DFT results

According to DFT (PBEsol), GeHfO<sub>4</sub> [P312, no. 149] has a computed band-gap energy of 4.48 eV. According to HSE06@PBE, WMoS<sub>6</sub> [P2<sub>1</sub>, no. 4] has a computed band-gap energy of 1.51 eV.